DFT results

1. α-aluminium oxide, palladium incorporated on the aluminum sublattice, q = -2, S = 1/2, approximately C1 symmetry: PBEsol on HSE06 geometries net spin on all the Al atoms 0.00 electrons, net spin on all the O atoms 0.28 electrons, net spin on all the Pd atoms 0.72 electrons
2. wurtzite aluminium nitride, yttrium incorporated on the aluminum sublattice next to a missing aluminum atom, defect charge -1, total spin 1, approximate point group Cs: HSE06 net spin on all the Al atoms 0.01 electrons, net spin on all the N atoms 1.98 electrons, net spin on all the Y atoms 0.00 electrons